{"compound": "Sc-doped, O-deficient tetragonal Hf0.5Zr0.5O2 (P42/nmc) with Sc on 6.25% of cation sites and compensating vacancies on 1.56% of O sites", "system": "Hf15Zr15Sc2O63 SQS supercell, one configuration, matched to the polar phase's (111) plane at -1% biaxial strain, own lowest-energy orientation", "method": "r2SCAN+rVV10", "effective CN of Sc": 6.1, "mean bond length at Sc sites [Å]": 2.134, "effective CN of Hf": 6.6, "mean bond length at Hf sites [Å]": 2.130, "effective CN of Zr": 6.7, "mean bond length at Zr sites [Å]": 2.153}